First-principles data

| Crystal | Case | Functional | Remark | Result |
|---|---|---|---|---|
| amorphous MoO3 with 4.1 OH per nm² (a model of molybdenum's native oxide), carrying the product of O-H* + Mo(NMe2)4 → O-Mo(NMe2)3* + HNMe2 | reaction Mo(NMe2)3* + H2 → MoH(NMe2)2* + HNMe2, 1.46 nm² cell, gas at 10 Pa | transition-state theory on rev-vdW-DF2//r2SCAN+rVV10 | not checked against measurements; a spin crossing wasn't calculated; a structure isn't fully relaxed; includes a rearrangement of the surface; its electronic state is in doubt; one patch of a glass that a learned potential made; the precursor's own reaction is doubtful | log10 of the net rate per site in s⁻¹ at 150 °C, for this reaction in the absence of competing ones -8.7; log10 of the net rate per site in s⁻¹ at 250 °C, for this reaction in the absence of competing ones -6.7; log10 of the net rate per site in s⁻¹ at 350 °C, for this reaction in the absence of competing ones -5.3; log10 of the net rate per site in s⁻¹ at 450 °C, for this reaction in the absence of competing ones -4.3 |
| clean (100)-oriented TiN surface | reaction [CH2O3S]H* + RuO4 → [CH2O3S]ORuO2(OH)* at a full inhibitor layer of methanesulfonic acid (bound by MeSO3H → CH3SO3* + ½ H2; 5.6 per nm²), 1.78 nm² cell, gas at 10 Pa | transition-state theory on r2SCAN+rVV10 | not checked against measurements; an unconfirmed saddle; its electronic state is in doubt; the adsorbed precursor is ionized, so this holds only at about one per cell; with estimated vibrations | log10 of the net rate per site in s⁻¹ at 150 °C, for this reaction in the absence of competing ones -11.8; log10 of the net rate per site in s⁻¹ at 250 °C, for this reaction in the absence of competing ones -9.7; log10 of the net rate per site in s⁻¹ at 350 °C, for this reaction in the absence of competing ones -8.2 |
| a-Si3N4 with an areal density of 4.3 per nm² for NH2 and 4.3 per nm² for NH | reaction [C2H4S2]H* + Hf(NMe2)4 → [C2H4S2]Hf(NMe2)3* + HNMe2 (Hf(NMe2)4 = tetrakis(dimethylamido)hafnium) at a full inhibitor layer of 1,2-ethanedithiol (bound by ethanedithiol + NH2* → C2H5S2* + NH3; 3.4 per nm²), less one molecule per cell,, 1.16 nm² cell, gas at 10 Pa | transition-state theory on r2SCAN+rVV10 | not checked against measurements; its edge-sharing tetrahedra may be unusually reactive; one patch of a glass that a learned potential made; the reference layer relaxed to a lower form; the slab has a lower form; with estimated vibrations | log10 of the net rate per site in s⁻¹ at 150 °C, for this reaction in the absence of competing ones 4.1; log10 of the net rate per site in s⁻¹ at 250 °C, for this reaction in the absence of competing ones 3.3; log10 of the net rate per site in s⁻¹ at 350 °C, for this reaction in the absence of competing ones 2.3 |
| a-SiO2 (4.1 Si-CH3/nm²) | reaction Ru(PhEt)(Et-chd) → Ru(PhEt)* + Et-chd (Ru(PhEt)(Et-chd) = (1-ethyl-1,4-cyclohexadiene)(ethylbenzene)ruthenium), 1.45 nm² cell, gas at 10 Pa | transition-state theory on rev-vdW-DF2//r2SCAN+rVV10 | this method missed its lab check on sticking probabilities; a lower path may exist; an upper limit; from a constrained structure, not a true saddle; may include the release of crowding strain; one patch of a glass that a learned potential made; the slab may have a lower form; with estimated vibrations | log10 of the net rate per site in s⁻¹ at 150 °C, for this reaction in the absence of competing ones -32.5; log10 of the net rate per site in s⁻¹ at 250 °C, for this reaction in the absence of competing ones -27.0; log10 of the net rate per site in s⁻¹ at 350 °C, for this reaction in the absence of competing ones -23.3; log10 of the net rate per site in s⁻¹ at 450 °C, for this reaction in the absence of competing ones -20.6 |
| bare tungsten(110) | reaction Hf(NMe2)4 → C8H23HfN4* + H* (by C-H scission; Hf(NMe2)4 = tetrakis(dimethylamido)hafnium) at a full inhibitor layer of (tert-butyl)(dimethylamino)dimethylsilane (bound by SiMe2(tBu)(NMe2) → SiC8H20N* + ½ H2; 2.0 per nm²), 1.48 nm² cell, gas at 10 Pa | transition-state theory on optB88-vdW//r2SCAN+rVV10 | not checked against measurements; a product has no bond to the surface, and might desorb; assumes that the H is carried off; the inhibitors move aside, over an unknown barrier; with estimated vibrations | log10 of the net rate per site in s⁻¹ at 150 °C, for this reaction in the absence of competing ones -25.6; log10 of the net rate per site in s⁻¹ at 250 °C, for this reaction in the absence of competing ones -22.0; log10 of the net rate per site in s⁻¹ at 350 °C, for this reaction in the absence of competing ones -19.5 |
| 0.50 ML O/Mo(110) in the (2×1) phase (3-fold hollow sites) | reaction Ru(EtCp)2 → C14H17Ru* + H* (by C-H scission, on the surface's metal atoms; Ru(EtCp)2 = bis(ethylcyclopentadienyl)ruthenium), 1.12 nm² cell, gas at 10 Pa | transition-state theory on r2SCAN+rVV10 | this method missed its lab check on sticking probabilities; assumes that the H is carried off | log10 of the net rate per site in s⁻¹ at 150 °C, for this reaction in the absence of competing ones 4.1; log10 of the net rate per site in s⁻¹ at 250 °C, for this reaction in the absence of competing ones 3.7; log10 of the net rate per site in s⁻¹ at 350 °C, for this reaction in the absence of competing ones 3.1; log10 of the net rate per site in s⁻¹ at 450 °C, for this reaction in the absence of competing ones 2.6 |
| bare ruthenium(0001) | reaction HfCp2Me2 → C12H15Hf* + H* (by C-H scission; HfCp2Me2 = bis(cyclopentadienyl)dimethylhafnium) at a full inhibitor layer of butanethiol (bound by BuSH → C4H9S* + ½ H2; 5.7 per nm²), less one molecule per cell,, 1.57 nm² cell, gas at 10 Pa | transition-state theory on rev-vdW-DF2//r2SCAN+rVV10 | not checked against measurements; an unconfirmed saddle; assumes that the H is carried off; the inhibitors move aside, over an unknown barrier; with estimated vibrations | log10 of the net rate per site in s⁻¹ at 150 °C, for this reaction in the absence of competing ones -18.9; log10 of the net rate per site in s⁻¹ at 250 °C, for this reaction in the absence of competing ones -16.0; log10 of the net rate per site in s⁻¹ at 350 °C, for this reaction in the absence of competing ones -13.9 |
| bare Rh(111) | reaction MoO2Cl2 → MoO2Cl* + Cl* at a full inhibitor layer of aniline (bound by aniline → C6H6N* + ½ H2; 3.0 per nm²), 0.99 nm² cell, gas at 10 Pa | transition-state theory on r2SCAN+rVV10 | not checked against measurements; r2SCAN+rVV10's magnetism here may be an artefact; the product can fall back, so it assumes a further step that takes 1 s; with estimated vibrations | log10 of the net rate per site in s⁻¹ at 250 °C, for this reaction in the absence of competing ones -4.1; log10 of the net rate per site in s⁻¹ at 400 °C, for this reaction in the absence of competing ones -6.1; log10 of the net rate per site in s⁻¹ at 550 °C, for this reaction in the absence of competing ones -7.4 |
| wurtzite-type CoO(0001) surface with a bridging OH coverage of 5.7 nm⁻² (model of the native oxide of Co) | reaction C4H12NSi* + H2 → C4H13NSi + H* at a full inhibitor layer of bis(dimethylamino)dimethylsilane (bound by SiMe2(NMe2)2 + H* → SiC4H12N* + C2H7N; 2.8 per nm²), 1.40 nm² cell, gas at 10 Pa | transition-state theory on r2SCAN+rVV10 | this method missed its lab check on layers' densities and losses; a higher saddle may lie on the way; with estimated vibrations | log10 of the net rate per site in s⁻¹ at 150 °C, for this reaction in the absence of competing ones -24.6; log10 of the net rate per site in s⁻¹ at 250 °C, for this reaction in the absence of competing ones -19.4; log10 of the net rate per site in s⁻¹ at 350 °C, for this reaction in the absence of competing ones -15.8; log10 of the net rate per site in s⁻¹ at 450 °C, for this reaction in the absence of competing ones -13.2 |
| amorphous HfO2 with 6.7 OH/nm² | reaction O-H* + Hf(NEtMe)4 → O-Hf(NEtMe)3* + HNEtMe (Hf(NEtMe)4 = tetrakis(ethylmethylamido)hafnium) at a full inhibitor layer of ethanol (bound by EtOH + OH* → C2H5O* + H2O; 5.9 per nm²), less one molecule per cell,, 1.19 nm² cell, gas at 10 Pa | transition-state theory on r2SCAN+rVV10 | not checked against measurements; crowded by its periodic images; one patch of a glass that a learned potential made; with estimated vibrations | log10 of the net rate per site in s⁻¹ at 150 °C, for this reaction in the absence of competing ones -21.9; log10 of the net rate per site in s⁻¹ at 250 °C, for this reaction in the absence of competing ones -19.1; log10 of the net rate per site in s⁻¹ at 350 °C, for this reaction in the absence of competing ones -17.2 |
| amorphous WO3 with 4.1 OH per nm² (a model of tungsten's native oxide), carrying the product of O-H* + Mo(cht)(CO)3 → O-Mo(CO)3(cht·H)* | reaction Mo(CO)3(cht·H)* + H2 → MoH(CO)3(cht·H)* + H* (with that H on an atom that held the fragment), 1.46 nm² cell, gas at 10 Pa | transition-state theory on r2SCAN+rVV10 | not checked against measurements; a by-product's leaving isn't counted; a lower path may exist; a product has no bond to the surface, and might desorb; an unconfirmed saddle; one patch of a glass that a learned potential made; other bonds change too; the precursor's own reaction is doubtful; the product can fall back, so it assumes a further step that takes 1 s; with estimated vibrations | log10 of the net rate per site in s⁻¹ at 150 °C, for this reaction in the absence of competing ones -13.4; log10 of the net rate per site in s⁻¹ at 250 °C, for this reaction in the absence of competing ones -13.1; log10 of the net rate per site in s⁻¹ at 350 °C, for this reaction in the absence of competing ones -12.9; log10 of the net rate per site in s⁻¹ at 450 °C, for this reaction in the absence of competing ones -12.7 |
| bare copper(111) | reaction Ta(NtBu)(NMe2)3 → C10H26N4Ta* + H* (by C-H scission; Ta(NtBu)(NMe2)3 = (tert-butylimido)tris(dimethylamido)tantalum), 1.48 nm² cell, gas at 10 Pa | transition-state theory on rev-vdW-DF2//r2SCAN+rVV10 | this method missed its lab check on sticking probabilities; assumes that the H is carried off | log10 of the net rate per site in s⁻¹ at 150 °C, for this reaction in the absence of competing ones 1.5; log10 of the net rate per site in s⁻¹ at 250 °C, for this reaction in the absence of competing ones 0.3; log10 of the net rate per site in s⁻¹ at 350 °C, for this reaction in the absence of competing ones -0.5; log10 of the net rate per site in s⁻¹ at 450 °C, for this reaction in the absence of competing ones -1.0 |
| hydroxylated monoclinic ZrO2(-111) with 4.5 bridging OH nm⁻² | reaction O-H* + MoCl5 → O-MoCl4* + HCl at a full inhibitor layer of ethanol (bound by EtOH + OH* → C2H5O* + H2O; 4.5 per nm²), less one molecule per cell,, 1.33 nm² cell, gas at 10 Pa | transition-state theory on HSE06-D3(BJ)//r2SCAN+rVV10 | not checked against measurements; with estimated vibrations | log10 of the net rate per site in s⁻¹ at 250 °C, for this reaction in the absence of competing ones 4.1; log10 of the net rate per site in s⁻¹ at 400 °C, for this reaction in the absence of competing ones 4.1; log10 of the net rate per site in s⁻¹ at 550 °C, for this reaction in the absence of competing ones 4.0 |
| H-covered Si0.5Ge0.5(100)-(2×1) in which both atoms of every dimer carry one H each | reaction Si3H8 → SiH(SiH3)2* + H* (opening one of the surface's Si-Ge bonds), 1.22 nm² cell, gas at 10 Pa | transition-state theory on rev-vdW-DF2//r2SCAN+rVV10 | this method missed its lab check on sticking probabilities; one random arrangement of the alloy; with estimated vibrations | log10 of the net rate per site in s⁻¹ at 150 °C, for this reaction in the absence of competing ones -17.2; log10 of the net rate per site in s⁻¹ at 250 °C, for this reaction in the absence of competing ones -13.9; log10 of the net rate per site in s⁻¹ at 350 °C, for this reaction in the absence of competing ones -11.5; log10 of the net rate per site in s⁻¹ at 450 °C, for this reaction in the absence of competing ones -10.1 |
| dimerized Si(100)-(2×1) slab bearing one NH2 per dimer along one side of the row and one H per dimer along the other | reaction MoOCl4 → MoCl4* + O*, 1.18 nm² cell, gas at 10 Pa | transition-state theory on rev-vdW-DF2//r2SCAN+rVV10 | this method missed its lab check on sticking probabilities; an electron probably moves on adsorption; with estimated vibrations | log10 of the net rate per site in s⁻¹ at 150 °C, for this reaction in the absence of competing ones 2.6; log10 of the net rate per site in s⁻¹ at 250 °C, for this reaction in the absence of competing ones 3.4; log10 of the net rate per site in s⁻¹ at 350 °C, for this reaction in the absence of competing ones 3.0; log10 of the net rate per site in s⁻¹ at 450 °C, for this reaction in the absence of competing ones 2.7 |
| bare NiSi(010), in the setting Pnma, whose b is the shortest axis | reaction Hf(NEtMe)4 → Hf(NEtMe)3* + NEtMe* (with further changes of bonds; Hf(NEtMe)4 = tetrakis(ethylmethylamido)hafnium), 2.26 nm² cell, gas at 10 Pa | transition-state theory on optB88-vdW//r2SCAN+rVV10 | r2SCAN+rVV10 missed its lab check on sticking probabilities; other bonds change too; the product can fall back, so it assumes a further step that takes 1 s; the saddle may be that of another motion; the slab has a lower form; with estimated vibrations | log10 of the net rate per site in s⁻¹ at 150 °C, for this reaction in the absence of competing ones -10.6; log10 of the net rate per site in s⁻¹ at 250 °C, for this reaction in the absence of competing ones -8.4; log10 of the net rate per site in s⁻¹ at 350 °C, for this reaction in the absence of competing ones -9.0; log10 of the net rate per site in s⁻¹ at 450 °C, for this reaction in the absence of competing ones -10.6 |
| bare cubic TaN(100), distorted | reaction Hf(OiPr)4 → Hf(OiPr)3* + OiPr* (Hf(OiPr)4 = tetraisopropoxohafnium), 1.54 nm² cell, gas at 10 Pa | transition-state theory on optB88-vdW//r2SCAN+rVV10 | r2SCAN+rVV10 missed its lab check on sticking probabilities; a structure isn't fully relaxed; its electronic state is in doubt; the ideal slab's distortion is peculiar to this cell; the product can fall back, so it assumes a further step that takes 1 s; with estimated vibrations | log10 of the net rate per site in s⁻¹ at 150 °C, for this reaction in the absence of competing ones -10.0; log10 of the net rate per site in s⁻¹ at 250 °C, for this reaction in the absence of competing ones -8.3; log10 of the net rate per site in s⁻¹ at 350 °C, for this reaction in the absence of competing ones -7.1; log10 of the net rate per site in s⁻¹ at 450 °C, for this reaction in the absence of competing ones -6.2 |